compound & space group & theory & enthalpy of formation [eV/atom] \\
\hline
monoclinic Cd4PbTe2Se3 & Cm & GGA-PBEsol & -0.42 \\
triclinic BiInK2IBr5 & P1 & GGA-PBEsol & -1.22 \\
monoclinic ordered HgMnS1.5Te0.5 & Pm & optPBE-vdW & -0.24 \\
orthorhombic Ni6ZnTi & Cmmm & SevenNet-0 (machine-learned potential) & -0.31 \\